| crystal | symmetry | system | theory | energy above the competing phase assemblage at the GGA-PBEsol level [meV atom⁻¹] |
|---|---|---|---|---|
| IrZr₄Si₄ | C2/m | compare: mixture | PBEsol against the same mixture relaxed again | 6 |